Calculated properties

With PET-OMat-S (machine-learned potential), we obtain for GeSi3 (space group P3m1) a formation enthalpy of 0.02 eV per atom.

Calculations on Mo2WCr3N6 (space group Cm, #8) (-2% [010] uniaxial strain) with PBEsol yield a density of states N(E) averaged over approximately EF ± 0.4 eV of 0.639 states/eV per atom, an elastic strain energy of 6.239 meV/atom and an axial stress under uniaxial loading (tensile positive) of -11.13 GPa.

Calculations on InGaAs2 (space group P3m1) with PBE yield a cell parameter a of 4.210 Å, a lattice parameter c of 6.954 Å, a crystal density of 5.201 g/cc, a mean nearest-neighbour (NN) spacing of 2.543 Å and a smallest separation between any gallium atom and another atom of 2.496 Å.

With r2SCAN, we obtain for NiFeCa3O6 (space group R-3c, #167) a maximum local spin moment of 4.040 Bohr magnetons.

Calculations on ordered InGa0.5Al0.5S3 (space group R3, #146) with PBEsol yield a formation enthalpy of -0.68 eV per atom.

With PBE+D3(BJ), we obtain for Ga2AlSb3 (space group I-4m2) a theoretical minimum direct band gap of 0.408 eV.

With r2SCAN, we obtain for Cu3YBa2O8 (space group P4/mmm, #123) ((001) in-plane biaxial strain of -2%) a density of states N(E) averaged over approximately EF ± 0.4 eV of 0.398 states/eV per atom and a direction-averaged in-plane stress σip (positive for tension) of -7.516 GPa.

Calculations on MoSn3S8 (space group R-3m) with r2SCAN yield a density of states N(E) averaged over approximately EF ± 0.4 eV of 0.449 states/eV per atom.

Calculations on NiPt2Fe (space group P4/mmm, #123) (under uniaxial strain of +2% in the [001] direction, other dimensions fixed) with PBEsol yield a mean nearest-neighbour (NN) spacing of 2.656 Å, a shortest Ni–neighbor distance in the first coordination shell of 2.656 Å and a maximum distance from Ni to its first-shell neighbors of 2.694 Å.

With PBE+D3(BJ), we obtain for PtSnS4 (space group P3m1, #156) a lowest Γ-point phonon frequency excluding acoustic modes (imaginary reported as negative) of 29.71 cm-1, an average high-frequency dielectric constant of 10.84 and a long-wavelength index of refraction (isotropic average) of 3.292.

Calculations on TiSi2C3 (space group P3m1) (-3% biaxial strain in the (0001) plane) with PBE yield an electron effective mass m* of 0.60 m₀.

With r2SCAN, we obtain for VTi2HfO8 (space group P2, #3) a maximum local spin moment of 0.755 Bohr magnetons.